| Crystal | Space group | Method | Energy of formation [eV per atom] |
|---|---|---|---|
| rhombohedral Ba2NiRhZn6 intermetallic | #166 | r2SCAN | -0.32 |
| orthorhombic tungsten manganese boride (WMnB) | #62 | r2SCAN | -0.35 |
| SrCaPb2Br8 | P2/m | r2SCAN+rVV10 | -1.67 |
| Pt7AlSn2 | I4/mmm | r2SCAN | -0.51 |
| orthorhombic V4RuIr3 intermetallic | #26 | r2SCAN | -0.54 |
| YAl2Ge | P4/mmm | r2SCAN | -0.41 |
| orthorhombic calcium tin phosphide (Ca2SnP) | #63 | r2SCAN+rVV10 | -0.95 |
| tetragonal MgMnRu2 intermetallic | #123 | r2SCAN | -0.02 |
| monoclinic calcium lanthanum nitride (CaLaN4) | #5 | r2SCAN | -0.82 |
| orthorhombic Ba2SnBi2 intermetallic | #36 | r2SCAN+rVV10 | -0.88 |
| cubic La6Pt13Ga4 intermetallic | #229 | r2SCAN | -1.12 |
| monoclinic Gd4B2N5 | #12 | r2SCAN | -1.60 |